Calculated properties

Within GGA-PBEsol, Ca$_{2}$Ba$_{3}$As$_{4}$ (C2/m, monoclinic) (remark: without LO-TO splitting) is found to have a highest zone-center phonon frequency of 251 cm-1.